First-principles data

Q: What does PBEsol on HSE06 geometries give for a ruthenium interstitial defect in hexagonal GaN (charge +1, spin 1/2, about Cs symmetry, nucleus: Ga with 4 N at 1.84 to 2.14 Å and 1 Ru at 2.28 Å, 2.28 Å from the atom with the most spin, mean of 2 alike) (remark: this charge is never the stable one)?
A: The ⁶⁹Ga quadrupolar coupling constant CQ is -68.3 MHz and the spin density integrated over the atom's Voronoi cell is 0.005 electrons.

Q: What does r²SCAN on HSE06 geometries give for a substitutional strontium impurity at the gallium site in beta-Ga₂O₃ (charge 0, spin 1/2, on the Ga site with 6 O at a mean 2.00 Å, about C1 symmetry, nucleus: Ga with 4 O at 1.82 to 1.86 Å, 2.92 Å from the atom with the most spin) (remark: a lower, rearranged state exists)?
A: The ⁶⁹Ga quadrupolar coupling constant CQ is 12.7 MHz and the spin density integrated over the atom's Voronoi cell is -0.005 electrons.